Calculated properties

[PET-OMat-S (machine-learned potential)] Sr12Si3GeO4 (Pm), uniaxial [001] strain of +3%: average volume per atom = 26.6 Å^3/atom
[DFT (PBEsol)] Ga3AlN3P (R3m) (remark: doubtful: the gap is so narrow that the bands may be inverted): directionally averaged hole effective mass (harmonic mean) = 0.350 m_e
[HSE12s] Al7P2AsSb4 (R3m): theoretical energy band gap = 1.00 eV
[rVV10] Fe3PbTe2 (P63/mmc), using the Fe3GeTe2 cell parameters: maximum site-projected spin moment = 2.365 μB, ν_VRH = 0.380
[r2SCAN meta-GGA] SrFeHgGa2 (P4/mmm) (remark: not the ground state; doubtful): mass density = 7.432 g cm⁻³, average nearest-neighbor distance ⟨d_NN⟩ = 2.542 Å, lattice parameter a = 4.605 Å, unit cell dimension c = 5.093 Å, average distance from the Fe site to its 6 nearest neighbors = 2.384 Å
[PET-MAD-S 1.6 (machine-learned potential)] MoInO2 (R-3m): incompressibility = 146 GPa
[N12] Fe3Co3Pt2 (Fmmm): net magnetization = 1.66 μ_B/atom
[r2SCAN meta-GGA] Ir3Si (I4/mcm), -2% (110) biaxial strain: average volume per atom = 13.5 Å^3/atom
[CAM-B3LYP] Rb2AgHoF6 (I4/m): theoretical energy band gap = 7.98 eV
[HSE06 hybrid DFT] Na2LiPSe4 (I-4): threshold energy for strong absorption (10 per micrometer) = 4.109 eV, reflectance (589 nm) = 14.97 %, index of refraction n for 589 nm light = 2.262, imaginary refractive index (589 nm) = 0.000, index of refraction n for 193 nm light = 2.079, imaginary refractive index (193 nm) = 1.391
[SevenNet-0+D3(BJ) (machine-learned potential)] CIF3 (Cmc21), +0.75% biaxial strain in the (010) plane: strain-induced change in total energy = 0.106 meV atom⁻¹, mean in-plane stress (negative in compression) = 0.102 GPa
[BEEF-vdW] ThCr2Si2-type SmCo2P2, uniaxial [001] strain of +0.8%: net magnetization = 1.43 μ_B/atom